DFT results

| Compound | System | Theory | Remark | Result |
|---|---|---|---|---|
| α-cristobalite SiO2(101) with 4.9 single silanols per nm² | reaction Zr-O-H* + Sn(NMe2)4 → Zr-O-Sn(NMe2)3* + HNMe2 (next cycle's ligand exchange; following O-H* + ZrCl4 → O-ZrCl3* + HCl and then O-ZrCl3* + H2O → O-ZrCl2(OH)* + HCl and then O-ZrCl2(OH)* + H2O → O-ZrCl(OH)2* + HCl and then O-ZrCl(OH)2* + H2O → O-Zr(OH)3* + HCl; the grafted Zr is bonded to one O and one OH of the surface), 1.63 nm² cell | r2SCAN+rVV10 | - | TS bond length of the new H-N bond 1.30 Å; TS bond length of the new Sn-O bond 3.46 Å; saddle-point distance R(O···H) of the bond broken in the reaction 1.20 Å; saddle-point distance R(Sn···N) of the bond broken in the reaction 2.14 Å; lower bound on the imaginary frequency of the transition state 535 cm⁻¹ |
| Si0.5Ge0.5(100), with OH on each dimer's Si and H on its Ge, on alternate sides of the row | reaction O-H* + SiH3(NiPr2) → O-SiH3* + HNiPr2 (first ligand exchange), 1.22 nm² cell | r2SCAN+rVV10 | one random arrangement of the alloy | d(H–N) at the TS (bond formed) 1.09 Å; d(Si–O) at the TS (bond formed) 2.48 Å; transition-state interatomic distance of the O–H bond broken in the reaction 1.49 Å; transition-state interatomic distance of the Si–N bond broken in the reaction 1.85 Å; lower bound on the imaginary frequency of the transition state 105 cm⁻¹ |
| GaN(10-10) surface with one NH2 bonded to each topmost Ga atom and one H to each topmost N atom | reaction NH2* + MeOH → OMe* + NH3 (surface group's replacement), 0.99 nm² surface cell | r2SCAN+rVV10 | - | TS bond length of the new H-N bond 1.02 Å; TS bond length of the new Ga-O bond 2.50 Å; saddle-point distance R(O···H) of the bond broken in the reaction 2.02 Å; saddle-point distance R(Ga···N) of the bond broken in the reaction 2.07 Å |
| hydroxylated wurtzite ZnO(10-10), with 3.0 terminal OH, 3.0 bridging OH and 3.0 H2O per nm² | reaction O-H* + Ta(NMe2)5 → O-Ta(NMe2)4* + HNMe2 (first ligand exchange), 1.34 nm² cell | r2SCAN+rVV10 | crowded by its periodic images | d(H–N) at the TS (bond formed) 1.37 Å; d(Ta–O) at the TS (bond formed) 2.33 Å; transition-state interatomic distance of the O–H bond broken in the reaction 1.16 Å; transition-state interatomic distance of the Ta–N bond broken in the reaction 2.23 Å; lower bound on the imaginary frequency of the transition state 590 cm⁻¹ |
| NH2/NH-terminated β-Si3N4(0001) (6.0 and 6.0 nm⁻², respectively) | reaction N-W(NtBu)2(NMe2)* + NH3 + NH3 → N-W(NtBu)2(NH2)* + HNMe2 + NH3 (co-reactant's ligand exchange; following N-H* + W(NtBu)2(NMe2)2 → N-W(NtBu)2(NMe2)* + HNMe2; the grafted W is bonded to one NH of the surface), 1.50 nm² surface cell | r2SCAN+rVV10 | - | H-N distance at the transition state (a bond that the reaction forms, shorter of two) 1.19 Å; H-N distance at the transition state (a bond that the reaction forms, longer of two) 1.34 Å; TS bond length of the new W-N bond 2.24 Å; transition-state N-H bond length, shorter of the two bonds broken 1.25 Å; interatomic N-H distance at the TS for the longer of two bonds that break 1.41 Å; saddle-point distance R(W···N) of the bond broken in the reaction 2.19 Å |
| hydroxylated m-HfO2(001) (7.6 bridging OH nm⁻²) | reaction O-H* + O-Sn(NMe2)3* → (O)2Sn(NMe2)2* + HNMe2 (later ligand exchange; following O-H* + Sn(NMe2)4 → O-Sn(NMe2)3* + HNMe2; the grafted Sn is bonded to two O and one OH of the surface), 1.06 nm² surface cell | r2SCAN+rVV10 | - | TS bond length of the new H-N bond 1.50 Å; saddle-point distance R(O···H) of the bond broken in the reaction 1.10 Å; saddle-point distance R(Sn···N) of the bond broken in the reaction 2.17 Å; lower bound on the imaginary frequency of the transition state 547 cm⁻¹ |